Computed values

HSE gives a neutral vacant Ge site (site 5 of 5) in Si₈Ge₅Sn₃ (P3m1, #156) (64-atom supercell) (remark: doubtful: the moment doesn't fit the electron count, so bands are partly filled on this k-mesh) a theoretical electronic gap between occupied and empty levels of 0.000 eV, a net spin magnetization integrated over the cell of 1.5 μ_B and a highest spin magnetic moment among all atomic sites of 0.218 μ_B.

GGA-PBEsol predicts that a neutral Si vacancy (3-fold site) in Sc3Si5 (P1) (32-atom cell, Si-rich) has an E_f of 1.7 eV.